## CuNbO3F in P-1, (010)-oriented surface, O-terminated, with Cu beneath
DFT-r2SCAN results
shift of the outer O atoms toward the vacuum, relative to the slab midplane: -0.14 Å

## La2S3 in Pnma, (100) surface, ending in S over S and LaS
r²SCAN+rVV10 results
scalar surface stress ½ Tr f (positive if tensile): 0.7 N/m

## V4As3 in C2/m, (20-1) surface, ending in V over VAs
DFT-r2SCAN results
WF: 3.6 eV

## wakefieldite (yttrium orthovanadate), Mg_Y center, in the growth that favours it most
r²SCAN with HSE06 band edges results
formation energy with the Fermi level at midgap: 1.50 eV

## Ru2B3 in P63/mmc, neutral B vacancy, site 2c at 1/3 2/3 0.25, B-rich
DFT-r2SCAN results
formation energy of the unrelaxed defect: 0.83 eV
ΔM_tot: 0.0 μB

## perovskite YTiO3 in Pnma, neutral Y vacancy, Y-rich
r²SCAN+U results
ΔM_tot: -3 μB

## CuPt-ordered InGaP2 in R3m, (10-11)-oriented surface, P-terminated, with In beneath and, on the other side, Ga-terminated, with P beneath
DFT-r2SCAN results
mean specific surface energy: 0.93 J/m²
average isotropic surface stress (positive = tensile): 0.5 N/m

## beta-magnesium pyrophosphate in C2/m, (11-1)-oriented surface, terminated by half a plane of O, with half a plane of O and P beneath, from the bulk band edges
DFT-r2SCAN results
electron affinity (EA): 2.9 eV

## YbAu in Pnma, (210) surface, ending in Au over Yb
DFT-r2SCAN results
shift of the outer Au atoms toward the vacuum, relative to the slab midplane: -0.12 Å

## Dy2O3 in Ia-3, Dy vacancy, site 8a at 0 0 0, in the growth that favours it most
r²SCAN with HSE06 band edges results
formation energy with the Fermi level at midgap: 2.65 eV

## Cd2Sn2AsP3 in C2, V_P center, site 4c at 0.25 0.26 0.74
r²SCAN+rVV10 with HSE06 band edges results
remark: further charges may be stable
(0/-1) acceptor level above the valence band: 0.72 eV
(0/-1) acceptor level below the conduction band: 0.24 eV

## yttrium diselenide (YSe2) in P21/c, (100)-oriented surface, terminated by half a plane of Se, with Y beneath, from the bulk band edges
DFT-r2SCAN results
electron affinity (EA): 5.5 eV

## zinc molybdenum oxide (ZnMo2O4) in Fd-3m, (111)-oriented surface, terminated by half a plane of Mo, with Zn beneath
r²SCAN+U results
specific surface energy: 1.6 J/m²

## ZnAlAsS in R3m, Zn vacancy
DFT-HSE06 results
remark: further charges may be stable
(-1/-2) double acceptor level above the valence band: 0.91 eV
(-1/-2) double acceptor level below the conduction band: 1.36 eV

## Zr2Co2In intermetallic in P4/mbm, single aluminum impurity atom
DFT-r2SCAN results
remark: it replaces Co; with a chemical potential of -0.11 eV for the replaced atom
E_sol relative to the pure solute element: -0.55 eV

## pyrophyllite dehydroxylate (Al2Si4O11), O_i center
DFT-HSE06 results
remark: further charges may be stable
(0/-1) acceptor level above the valence band: 2.54 eV
(0/-1) acceptor level below the conduction band: 3.58 eV
(-1/-2) double acceptor level above the valence band: 3.59 eV
(-1/-2) double acceptor level below the conduction band: 2.53 eV

## Nb7B4C4 in Immm, V_B^0 center, site 4i at 0 0 0.47, B-rich
DFT-r2SCAN results
ΔEf: 2.0 eV

## C16H12K2O6 in P21/c, F_O center, site 4e at 0.08 0.66 0.32, in equilibrium with the phases into which the crystal would decompose
r²SCAN+rVV10 with HSE06 band edges results
E_f(q = +1, EF = E_VBM): -0.36 eV
E_f(q = 0, EF = E_VBM): 2.32 eV
E_f(q = -1, EF = E_VBM): 7.00 eV

## Ac3Si2S8I in C2/c, Al_Si center, in the growth that favours it most
r²SCAN+rVV10 with HSE06 band edges results
remark: further charges may be stable
formation energy with the Fermi level at midgap: -0.13 eV

## SrSi7N10 in Pc, Si_N center, site 2a at 0.2 0.16 0.33, in the growth that favours it most
r²SCAN with HSE06 band edges results
remark: further charges may be stable
formation energy with the Fermi level at midgap: 3.25 eV

## lanthanum tin silicide (La6Sn2Si) in Amm2, (010)-oriented surface, La-terminated, with Sn beneath
DFT-r2SCAN results
shift of the outer La atoms toward the vacuum, relative to the slab midplane: -0.07 Å

## diamond cubic silicon in Fd-3m, Bi_Si-Si_i
DFT-HSE06 results
metastable (+3/+2) triple donor level above the valence band: 0.34 eV
metastable (+3/+2) triple donor level below the conduction band: 0.80 eV
metastable (+2/+1) double donor level above the valence band: 0.29 eV
metastable (+2/+1) double donor level below the conduction band: 0.86 eV

## stillwellite-type barium borophosphate, V_O center, site 3b at 0.96 0 1/6
r²SCAN with HSE06 band edges results
remark: further charges may be stable
free-to-bound emission linewidth at room temperature (hole capture in charge state +1): 1.14 eV

## Cd2Si2AsP3 in C2, (001) surface, ending in half a plane of As over Cd
DFT-r2SCAN results
shift of the outer As atoms toward the vacuum, relative to the slab midplane: -0.33 Å

## Ba2Sr13 intermetallic in P-1, V_Ba^0 center, Ba-rich
DFT-r2SCAN results
ΔEf: 0.9 eV

## orthorhombic magnesium silicon nitride in Pna21, C_N center, site 4a at 0.11 0.16 0.42, in the growth that favours it most
r²SCAN with HSE06 band edges results
formation energy with the Fermi level at midgap: 1.19 eV

## silicon diselenide (SiSe2) in P21/c, Se_i center
r²SCAN+rVV10 with HSE06 band edges results
remark: further charges may be stable
number of singly occupied orbitals in the +1 charge state: 1
number of singly occupied orbitals in the 0 charge state: 0.00
number of singly occupied orbitals in the -2 charge state: 0.00

## HgSbAs in C2/m
r²SCAN+rVV10 results
theoretical Eg (1L): 0.00 eV

## indium aluminum arsenide (In2AlAs3) in I-4m2, V_In center, in the growth that favours it most
r²SCAN+rVV10 with HSE06 band edges results
remark: further charges may be stable
formation energy with the Fermi level at midgap: 2.24 eV

## CuBSeS in Cc, substitutional terbium on the copper site, in the growth regime where the defect forms most readily
r²SCAN with HSE06 band edges results
remark: further charges may be stable
formation energy with the Fermi level at midgap: 4.99 eV

## SrZnPF in P4/nmm, Pr_Sr center, in the growth that favours it most
r²SCAN with HSE06 band edges results
remark: further charges may be stable
formation energy with the Fermi level at midgap: 0.05 eV

## barium strontium oxide (BaSr3O4) in Cmmm, vanadium on the strontium site, site 2b at 0.5 0 0
r²SCAN with HSE06 band edges results
emission FWHM at room temperature for electron capture in charge state +3: 0.78 eV